Computed values

We ran r²SCAN+rVV10 on NiAl(110) + 13.0 H/nm² (adsorbed on the bare surface) (0.92 nm² supercell) (remark: from a provisional projection) and found that its mean H-Ni ICOHP (added H bonded to 1 Al and 1 Ni) is -1.68 eV, its mean H-Ni bond order ICOBI (added H bonded to 1 Al and 1 Ni) is 0.23, its mean H-Al ICOHP (added H bonded to 1 Al and 1 Ni) is -3.34 eV and its mean H-Al bond order ICOBI (added H bonded to 1 Al and 1 Ni) is 0.45.